DFT results

According to r²SCAN, Hf2MgN3 in Pnma, No. 62 has a real permittivity ε′ at 633 nm of -2.0 and an imaginary relative permittivity (2nk) at 633 nm of 2.2.
According to r²SCAN, Ag3F2 in I4/mmm, No. 139 has a real permittivity ε′ at 633 nm of 3.6 and an imaginary relative permittivity (2nk) at 633 nm of 0.50.
At the r²SCAN level, CaRhSn in Pnma, No. 62 shows a real permittivity ε′ at 633 nm of -6.8 and an imaginary relative permittivity (2nk) at 633 nm of 11.
At the r²SCAN level, ZnGaAl4 in Cmcm shows a real permittivity ε′ at 633 nm of -42 and an imaginary relative permittivity (2nk) at 633 nm of 26.
According to r²SCAN, HfGa in Cmcm has a real permittivity ε′ at 633 nm of 2.7 and an imaginary relative permittivity (2nk) at 633 nm of 15.
According to r²SCAN, Al8HfSc3 in R3m, No. 160 has a real permittivity ε′ at 633 nm of 0.37 and an imaginary relative permittivity (2nk) at 633 nm of 40.
According to r²SCAN, CaRh6As4 in P-6m2 has a real permittivity ε′ at 633 nm of 6.4 and an imaginary relative permittivity (2nk) at 633 nm of 20.
According to r²SCAN, TiIrSi in P-62m has a real permittivity ε′ at 633 nm of 7.1 and an imaginary relative permittivity (2nk) at 633 nm of 24.
At the r²SCAN level, WFeRuZn in F-43m shows a real permittivity ε′ at 633 nm of 9.4 and an imaginary relative permittivity (2nk) at 633 nm of 26.
At the r²SCAN level, Al9BaIr2 in P6/mmm, No. 191 shows a real permittivity ε′ at 633 nm of 18 and an imaginary relative permittivity (2nk) at 633 nm of 30.
According to r²SCAN, YPd5Ag2 in I4/mmm has a real permittivity ε′ at 633 nm of -2.2 and an imaginary relative permittivity (2nk) at 633 nm of 21.
At the r²SCAN level, Au2Ga4Mg3 in C2/m, No. 12 shows a real permittivity ε′ at 633 nm of -10 and an imaginary relative permittivity (2nk) at 633 nm of 29.
At the r²SCAN+rVV10 level, NaCl-type LaSe shows a real permittivity ε′ at 633 nm of -1.3 and an imaginary relative permittivity (2nk) at 633 nm of 2.5.
At the r²SCAN level, BaPt3GeP in Cmcm shows a real permittivity ε′ at 633 nm of 5.6 and an imaginary relative permittivity (2nk) at 633 nm of 15.
According to r²SCAN, Au6Ca2In3 in Cmmm, No. 65 has a real permittivity ε′ at 633 nm of -18 and an imaginary relative permittivity (2nk) at 633 nm of 14.
According to r²SCAN, BFeNY in P4/nmm, No. 129 has a real permittivity ε′ at 633 nm of 3.9 and an imaginary relative permittivity (2nk) at 633 nm of 11.